Calculated properties

compound  symmetry  theory  remark  formation enthalpy [eV per atom]
monoclinic Ta4VCN4  Cm, monoclinic  PET-MAD-S 1.6 (machine-learned potential)  -  -1.20
Ga2NAs  Cm  PET-MAD-S 1.6 (machine-learned potential)  -  -0.24
trigonal In2GaAlSb4  P3m1, trigonal  MS2  doubtful: it includes the strain energy of another functional's geometry  -0.09
monoclinic TaMo3S7Te  Cm, monoclinic  r2SCAN+D3(BJ)  -  -1.00